Simulation summary

When the homogeneous gas-phase step Sc(N(CH₃)₂)3 + H ⟶ H₂ + Sc(CH₃NCH₂)(N(CH₃)₂)2 is calculated with transition-state theory with Eckart tunneling on PW6B95-D3(BJ)//ωB97X-D3(BJ) (remark: not checked against measurements; in ωB97M-V at 300 °C it's limited by collisions, so only an upper bound; overstated, as the saddle lies below the reactants), the log10 of the high-pressure-limit rate constant (cm³ molecule⁻¹ s⁻¹) at 100 °C is -8.7, the log10 of the high-pressure-limit rate constant (cm³ molecule⁻¹ s⁻¹) at 200 °C is -8.6, the log10 of the high-pressure-limit rate constant (cm³ molecule⁻¹ s⁻¹) at 300 °C is -8.6 and the log10 of the high-pressure-limit rate constant (cm³ molecule⁻¹ s⁻¹) at 400 °C is -8.6. We ran transition-state theory with Eckart tunneling on r2SCAN-D4//ωB97X-D3(BJ) on the vapor-phase conversion of Sn(CH₃)₂Cl₂ and Al(CH₃)₃ into Sn(CH₃)₃Cl and Al(CH₃)₂Cl by exchange of ligands (remark: not checked against measurements; overstated, as the saddle lies below the reactants) and found that its log10 of the high-pressure-limit rate constant (cm³ molecule⁻¹ s⁻¹) at 100 °C is -16.4, its log10 of the high-pressure-limit rate constant (cm³ molecule⁻¹ s⁻¹) at 200 °C is -16.1, its log10 of the high-pressure-limit rate constant (cm³ molecule⁻¹ s⁻¹) at 300 °C is -15.9 and its log10 of the high-pressure-limit rate constant (cm³ molecule⁻¹ s⁻¹) at 400 °C is -15.8. When the vapor-phase conversion of GaH₂(CH₃) and SiH₄ into GaH₃ and SiH₃CH₃ by exchange of ligands is calculated with transition-state theory with Eckart tunneling on PBE0-D3(BJ)//ωB97X-D3(BJ) (remark: not checked against measurements), the log10 of the high-pressure-limit rate constant (cm³ molecule⁻¹ s⁻¹) at 100 °C is -27.9, the log10 of the high-pressure-limit rate constant (cm³ molecule⁻¹ s⁻¹) at 200 °C is -24.8, the log10 of the high-pressure-limit rate constant (cm³ molecule⁻¹ s⁻¹) at 300 °C is -22.8 and the log10 of the high-pressure-limit rate constant (cm³ molecule⁻¹ s⁻¹) at 400 °C is -21.3. When the protonolysis reaction TiCl₄(g) + CH₃SH(g) → Ti(CH₃S)Cl₃(g) + HCl(g) is calculated with transition-state theory with Eckart tunneling on r2SCAN-D4//ωB97X-D3(BJ) (remark: the same calculation in ωB97M-V missed its lab check on rates), the log10 of the high-pressure-limit rate constant (cm³ molecule⁻¹ s⁻¹) at 100 °C is -22.2, the log10 of the high-pressure-limit rate constant (cm³ molecule⁻¹ s⁻¹) at 200 °C is -20.4, the log10 of the high-pressure-limit rate constant (cm³ molecule⁻¹ s⁻¹) at 300 °C is -19.2 and the log10 of the high-pressure-limit rate constant (cm³ molecule⁻¹ s⁻¹) at 400 °C is -18.3. We ran transition-state theory with Eckart tunneling on PW6B95-D3(BJ)//ωB97X-D3(BJ) on the vapor-phase conversion of WOF₄ and Al(C₂H₅)₃ into WO(C₂H₅)F₃ and Al(C₂H₅)₂F by exchange of ligands (remark: not checked against measurements; overstated, as the saddle lies below the reactants) and found that its log10 of the high-pressure-limit rate constant (cm³ molecule⁻¹ s⁻¹) at 100 °C is -10.4, its log10 of the high-pressure-limit rate constant (cm³ molecule⁻¹ s⁻¹) at 200 °C is -11.4, its log10 of the high-pressure-limit rate constant (cm³ molecule⁻¹ s⁻¹) at 300 °C is -12.0 and its log10 of the high-pressure-limit rate constant (cm³ molecule⁻¹ s⁻¹) at 400 °C is -12.5. When the vapor-phase conversion of NbH₂F₃ and SiH₄ into NbH₃F₂ and SiH₃F by exchange of ligands is calculated with transition-state theory with Eckart tunneling on CCSD(T)//ωB97X-D3(BJ) (remark: not checked against measurements; its basis overbinds saddles with such heavy atoms, so the barrier is probably too low), the log10 of the high-pressure-limit rate constant (cm³ molecule⁻¹ s⁻¹) at 100 °C is -18.4, the log10 of the high-pressure-limit rate constant (cm³ molecule⁻¹ s⁻¹) at 200 °C is -17.3, the log10 of the high-pressure-limit rate constant (cm³ molecule⁻¹ s⁻¹) at 300 °C is -16.6 and the log10 of the high-pressure-limit rate constant (cm³ molecule⁻¹ s⁻¹) at 400 °C is -16.0. We ran transition-state theory with Eckart tunneling on PW6B95-D3(BJ)//ωB97X-D3(BJ) on the gas-phase abstraction Rh(EtCp)(CO)2 + Cl → Rh(cyclo[C(CH2CH2)CHCHCHCH])(CO)2 + HCl (remark: not checked against measurements; the pair may be trapped as a complex) and found that its log10 of the high-pressure-limit rate constant (cm³ molecule⁻¹ s⁻¹) at 100 °C is -9.7, its log10 of the high-pressure-limit rate constant (cm³ molecule⁻¹ s⁻¹) at 200 °C is -10.1, its log10 of the high-pressure-limit rate constant (cm³ molecule⁻¹ s⁻¹) at 300 °C is -10.4 and its log10 of the high-pressure-limit rate constant (cm³ molecule⁻¹ s⁻¹) at 400 °C is -10.6. We ran transition-state theory with Eckart tunneling on PBE0-D3(BJ)//ωB97X-D3(BJ) on the gas-phase oxidative addition Rh(C2H4)2(acac) + N2H4 → Rh(C2H4)2(acac)(NH2)2 (acac: acetylacetonate) (remark: the same calculation in ωB97M-V missed its lab check on rates; spin-contaminated; may be far slower at low pressure) and found that its log10 of the high-pressure-limit rate constant (cm³ molecule⁻¹ s⁻¹) at 100 °C is -42.2, its log10 of the high-pressure-limit rate constant (cm³ molecule⁻¹ s⁻¹) at 200 °C is -36.3, its log10 of the high-pressure-limit rate constant (cm³ molecule⁻¹ s⁻¹) at 300 °C is -32.4 and its log10 of the high-pressure-limit rate constant (cm³ molecule⁻¹ s⁻¹) at 400 °C is -29.6. We ran transition-state theory with Eckart tunneling on PW6B95-D3(BJ)//ωB97X-D3(BJ) on the gas-phase protolysis MoF5 + (CH3)2NNH2 → Mo(CH3N(CH3)NH)F4 + HF (remark: the same calculation in ωB97M-V missed its lab check on rates; overstated, as the saddle lies below the reactants) and found that its log10 of the high-pressure-limit rate constant (cm³ molecule⁻¹ s⁻¹) at 100 °C is -9.5, its log10 of the high-pressure-limit rate constant (cm³ molecule⁻¹ s⁻¹) at 200 °C is -9.6, its log10 of the high-pressure-limit rate constant (cm³ molecule⁻¹ s⁻¹) at 300 °C is -10.3 and its log10 of the high-pressure-limit rate constant (cm³ molecule⁻¹ s⁻¹) at 400 °C is -11.1. We ran transition-state theory with Eckart tunneling on ωB97M-V//ωB97X-D3(BJ) on the gas-phase protolysis MoO2(OH)Br + H2O → MoO2(OH)2 + HBr (remark: this method missed its lab check on rates) and found that its log10 of the high-pressure-limit rate constant (cm³ molecule⁻¹ s⁻¹) at 100 °C is -20.3, its log10 of the high-pressure-limit rate constant (cm³ molecule⁻¹ s⁻¹) at 200 °C is -18.9, its log10 of the high-pressure-limit rate constant (cm³ molecule⁻¹ s⁻¹) at 300 °C is -18.0 and its log10 of the high-pressure-limit rate constant (cm³ molecule⁻¹ s⁻¹) at 400 °C is -17.3. When the vapor-phase conversion of Mo(CH₃)₃F₃ and Al(CH₃)₃ into Mo(CH₃)₄F₂ and Al(CH₃)₂F by exchange of ligands is calculated with transition-state theory with Eckart tunneling on r2SCAN-D4//ωB97X-D3(BJ) (remark: not checked against measurements; in ωB97M-V at 300 °C it's limited by collisions, so only an upper bound; overstated, as the saddle lies below the reactants), the log10 of the high-pressure-limit rate constant (cm³ molecule⁻¹ s⁻¹) at 100 °C is -9.5, the log10 of the high-pressure-limit rate constant (cm³ molecule⁻¹ s⁻¹) at 200 °C is -9.5, the log10 of the high-pressure-limit rate constant (cm³ molecule⁻¹ s⁻¹) at 300 °C is -9.7 and the log10 of the high-pressure-limit rate constant (cm³ molecule⁻¹ s⁻¹) at 400 °C is -10.3. When the gas-phase abstraction Nb((CH3)3CN)(N(CH3)2)3 + CH3 → Nb((CH3)3CN)(CH3NCH2)(N(CH3)2)2 + CH4 is calculated with transition-state theory with Eckart tunneling on ωB97M-V//ωB97X-D3(BJ) (remark: not checked against measurements), the log10 of the high-pressure-limit rate constant (cm³ molecule⁻¹ s⁻¹) at 100 °C is -17.2, the log10 of the high-pressure-limit rate constant (cm³ molecule⁻¹ s⁻¹) at 200 °C is -16.3, the log10 of the high-pressure-limit rate constant (cm³ molecule⁻¹ s⁻¹) at 300 °C is -15.7 and the log10 of the high-pressure-limit rate constant (cm³ molecule⁻¹ s⁻¹) at 400 °C is -15.3. When the gas-phase ligand exchange Pt(acac)2 + SiCl4 → Pt(acac)Cl + SiCl3OC(CH3)(CHC(CH3)(O)) (acac: acetylacetonate) is calculated with transition-state theory with Eckart tunneling on PW6B95-D3(BJ)//ωB97X-D3(BJ) (remark: not checked against measurements), the log10 of the high-pressure-limit rate constant (cm³ molecule⁻¹ s⁻¹) at 100 °C is -31.7, the log10 of the high-pressure-limit rate constant (cm³ molecule⁻¹ s⁻¹) at 200 °C is -28.3, the log10 of the high-pressure-limit rate constant (cm³ molecule⁻¹ s⁻¹) at 300 °C is -26.0 and the log10 of the high-pressure-limit rate constant (cm³ molecule⁻¹ s⁻¹) at 400 °C is -24.3. We ran transition-state theory with Eckart tunneling on PBE0-D3(BJ)//ωB97X-D3(BJ) on the formation of IrH₂(NH₂)(PF₃)₃ from IrH(PF₃)₃ and NH₃ by gas-phase oxidative addition (remark: the same calculation in ωB97M-V missed its lab check on rates; in ωB97M-V at 300 °C it's limited by the product's own Gibbs energy, so only an upper bound; a species has a lower, rearranged form; needs a change of spin, so may be far slower; may be far slower at low pressure; strong spin-orbit coupling is left out; the path may end in a higher isomer of the product; a species is a high-lying triplet, not what would really form) and found that its log10 of the high-pressure rate constant k_∞ (cm³ molecule⁻¹ s⁻¹) on the singlet potential energy surface at T = 100 °C is -44.5, its log10 of the high-pressure rate constant k_∞ (cm³ molecule⁻¹ s⁻¹) on the singlet potential energy surface at T = 200 °C is -37.8, its log10 of the high-pressure rate constant k_∞ (cm³ molecule⁻¹ s⁻¹) on the singlet potential energy surface at T = 300 °C is -33.4 and its log10 of the high-pressure rate constant k_∞ (cm³ molecule⁻¹ s⁻¹) on the singlet potential energy surface at T = 400 °C is -30.2. We ran transition-state theory with Eckart tunneling on r2SCAN-D4//ωB97X-D3(BJ) on the gas-phase ligand exchange Ir(CH2CHCHCH2)Cp + Al(CH3)3 → Ir(CH2CHCHCH2)(CH3) + Al(CH3)2Cp (remark: not checked against measurements; in ωB97M-V at 300 °C it's limited by the products' separation, so only an upper bound) and found that its log10 of the high-pressure-limit rate constant (cm³ molecule⁻¹ s⁻¹) at 100 °C is -31.0, its log10 of the high-pressure-limit rate constant (cm³ molecule⁻¹ s⁻¹) at 200 °C is -26.2, its log10 of the high-pressure-limit rate constant (cm³ molecule⁻¹ s⁻¹) at 300 °C is -23.1 and its log10 of the high-pressure-limit rate constant (cm³ molecule⁻¹ s⁻¹) at 400 °C is -21.5. When the gas-phase protolysis AlH(CH3)(OH) + H2O → AlH(OH)2 + CH4 is calculated with transition-state theory with Eckart tunneling on PW6B95-D3(BJ)//ωB97X-D3(BJ) (remark: the same calculation in ωB97M-V missed its lab check on rates; overstated, as the saddle lies below the reactants), the log10 of the high-pressure-limit rate constant (cm³ molecule⁻¹ s⁻¹) at 100 °C is -13.1, the log10 of the high-pressure-limit rate constant (cm³ molecule⁻¹ s⁻¹) at 200 °C is -13.1, the log10 of the high-pressure-limit rate constant (cm³ molecule⁻¹ s⁻¹) at 300 °C is -13.1 and the log10 of the high-pressure-limit rate constant (cm³ molecule⁻¹ s⁻¹) at 400 °C is -13.0. When the gas-phase protolysis SiBr2(NH2)2 + NH3 → SiBr(NH2)3 + HBr is calculated with transition-state theory with Eckart tunneling on r2SCAN-D4//ωB97X-D3(BJ) (remark: the same calculation in ωB97M-V missed its lab check on rates; a lower saddle may exist), the log10 of the high-pressure-limit rate constant (cm³ molecule⁻¹ s⁻¹) at 100 °C is -13.5, the log10 of the high-pressure-limit rate constant (cm³ molecule⁻¹ s⁻¹) at 200 °C is -13.0, the log10 of the high-pressure-limit rate constant (cm³ molecule⁻¹ s⁻¹) at 300 °C is -13.0 and the log10 of the high-pressure-limit rate constant (cm³ molecule⁻¹ s⁻¹) at 400 °C is -13.1. When the protonolysis reaction WH(O)Cl₃(g) + H₂(g) → WH₂(O)Cl₂(g) + HCl(g) is calculated with transition-state theory with Eckart tunneling on r2SCAN-D4//ωB97X-D3(BJ) (ωB97X-V for some structures) (remark: the same calculation in ωB97M-V missed its lab check on rates), the log10 of the high-pressure-limit rate constant (cm³ molecule⁻¹ s⁻¹) at 100 °C is -27.5, the log10 of the high-pressure-limit rate constant (cm³ molecule⁻¹ s⁻¹) at 200 °C is -24.3, the log10 of the high-pressure-limit rate constant (cm³ molecule⁻¹ s⁻¹) at 300 °C is -22.1 and the log10 of the high-pressure-limit rate constant (cm³ molecule⁻¹ s⁻¹) at 400 °C is -20.6. When the vapor-phase conversion of ReCl₅ and BH₃ into ReHCl₄ and BH₂Cl by exchange of ligands is calculated with transition-state theory with Eckart tunneling on CCSD(T)//ωB97X-D3(BJ) (ωB97X-V for some structures) (remark: not checked against measurements; overstated, as the saddle lies below the reactants; strong spin-orbit coupling is left out; its basis overbinds saddles with such heavy atoms, so the barrier is probably too low), the log10 of the high-pressure-limit rate constant (cm³ molecule⁻¹ s⁻¹) at 100 °C is -11.8, the log10 of the high-pressure-limit rate constant (cm³ molecule⁻¹ s⁻¹) at 200 °C is -11.8, the log10 of the high-pressure-limit rate constant (cm³ molecule⁻¹ s⁻¹) at 300 °C is -11.8 and the log10 of the high-pressure-limit rate constant (cm³ molecule⁻¹ s⁻¹) at 400 °C is -11.8. We ran transition-state theory with Eckart tunneling on PW6B95-D3(BJ)//ωB97X-D3(BJ) on Cl + Ti(CH₃)Cl₃ → HCl + Ti(CH₂)Cl₃ (abstraction, gas phase) (remark: not checked against measurements) and found that its log10 of the high-pressure-limit rate constant (cm³ molecule⁻¹ s⁻¹) at 100 °C is -10.5, its log10 of the high-pressure-limit rate constant (cm³ molecule⁻¹ s⁻¹) at 200 °C is -10.7, its log10 of the high-pressure-limit rate constant (cm³ molecule⁻¹ s⁻¹) at 300 °C is -10.9 and its log10 of the high-pressure-limit rate constant (cm³ molecule⁻¹ s⁻¹) at 400 °C is -11.0. We ran transition-state theory with Eckart tunneling on r2SCAN-D4//ωB97X-D3(BJ) on the gas-phase protolysis Ti(CH3)Cl3 + H2O2 → Ti(OOH)Cl3 + CH4 (remark: the same calculation in ωB97M-V missed its lab check on rates) and found that its log10 of the high-pressure-limit rate constant (cm³ molecule⁻¹ s⁻¹) at 100 °C is -15.8, its log10 of the high-pressure-limit rate constant (cm³ molecule⁻¹ s⁻¹) at 200 °C is -15.7, its log10 of the high-pressure-limit rate constant (cm³ molecule⁻¹ s⁻¹) at 300 °C is -15.6 and its log10 of the high-pressure-limit rate constant (cm³ molecule⁻¹ s⁻¹) at 400 °C is -15.4. We ran transition-state theory with Eckart tunneling on PBE0-D3(BJ)//ωB97X-D3(BJ) on vapor-phase SiHCl insertion into a bond of Si(CH₃)₄ producing CH₃SiHClSi(CH₃)₂CH₃ (remark: the same calculation in ωB97M-V missed its lab check on rates; may be far slower at low pressure) and found that its log10 of the high-pressure-limit rate constant (cm³ molecule⁻¹ s⁻¹) at 100 °C is -21.3, its log10 of the high-pressure-limit rate constant (cm³ molecule⁻¹ s⁻¹) at 200 °C is -19.9, its log10 of the high-pressure-limit rate constant (cm³ molecule⁻¹ s⁻¹) at 300 °C is -18.9 and its log10 of the high-pressure-limit rate constant (cm³ molecule⁻¹ s⁻¹) at 400 °C is -18.2. We ran transition-state theory with Eckart tunneling on ωB97M-V//ωB97X-D3(BJ) on the gas-phase ligand exchange Rh(C2H4)2(acac) + SiH2Cl2 → Rh(C2H4)2Cl + SiH2ClOC(CH3)(CHC(CH3)(O)) (acac: acetylacetonate) (remark: not checked against measurements) and found that its log10 of the high-pressure-limit rate constant (cm³ molecule⁻¹ s⁻¹) at 100 °C is -23.7, its log10 of the high-pressure-limit rate constant (cm³ molecule⁻¹ s⁻¹) at 200 °C is -22.0, its log10 of the high-pressure-limit rate constant (cm³ molecule⁻¹ s⁻¹) at 300 °C is -20.8 and its log10 of the high-pressure-limit rate constant (cm³ molecule⁻¹ s⁻¹) at 400 °C is -19.9. We ran transition-state theory with Eckart tunneling on ωB97M-V//ωB97X-D3(BJ) on the vapor-phase reaction Cp₂WH₂ + SiCl₄ ⟶ Cp₂W(H)Cl + SiHCl₃ (remark: not checked against measurements) and found that its log10 of the high-pressure-limit rate constant (cm³ molecule⁻¹ s⁻¹) at 100 °C is -35.9, its log10 of the high-pressure-limit rate constant (cm³ molecule⁻¹ s⁻¹) at 200 °C is -31.5, its log10 of the high-pressure-limit rate constant (cm³ molecule⁻¹ s⁻¹) at 300 °C is -28.6 and its log10 of the high-pressure-limit rate constant (cm³ molecule⁻¹ s⁻¹) at 400 °C is -26.6.